Task: estimate the one-shot HSE06 on r2SCAN+rVV10 orbitals and geometries result for an unsupported MgO(110) film (NaCl structure, Fm-3m, 10 cation layers) (2×2 lateral supercell (A = 50 Å²), top and bottom surfaces each carrying 5 H$_{2}$O) (remark: the same calculation in r2SCAN+rVV10 missed its lab check).
Answer: surface energy (mean of both faces, relative to the crystal and free H2O at 0 K) -0.5 J/m^2 and ΔE per adsorbed H$_{2}$O with respect to the clean film (negative when adsorption is favored) -1.790 eV

Task: estimate the CCSD(T)//ωB97X-D3(BJ) result for the dissociative attachment process e + SnHBr → H⁻ + SnBr in the gas phase (remark: not checked against measurements).
Answer: reaction threshold energy from thermochemistry at 0 K 1.78 eV

Task: estimate the DFT (r2SCAN) result for SiC [P63mc] (4H polytype, in biaxial tension in (11-20), equal strains in the plane, free along its normal).
Answer: separation of the silicon–carbon neighbours most extended by the load when biaxially strained by 0% 1.894 angstrom, separation of the silicon–carbon neighbours most extended by the load when biaxially strained by 0.8% 1.907 angstrom, separation of the silicon–carbon neighbours most extended by the load when biaxially strained by 2% 1.928 angstrom, separation of the silicon–carbon neighbours most extended by the load when biaxially strained by 4% 1.964 angstrom, separation of the silicon–carbon neighbours most extended by the load when biaxially strained by 6% 2.003 angstrom and separation of the silicon–carbon neighbours most extended by the load when biaxially strained by 8% 2.046 angstrom

Task: estimate the r2SCAN+rVV10 result for copper cluster (n = 6) on a bare ZrN(100) substrate (most stable flat-lying geometry) (remark: the flat form isn't level).
Answer: closest Cu···Cu contact within the cluster 2.34 angstrom, d$_{min}$ to surface N 1.97 angstrom, q$_{B}$(cluster) -1.15 e, net spin magnetization of the cluster by Hirshfeld partitioning 0.0 Bohr magnetons and cluster–support adhesion energy, E$_{adh}$ (gas-phase cluster fixed in the adsorbed geometry as reference, positive for binding) 8.61 eV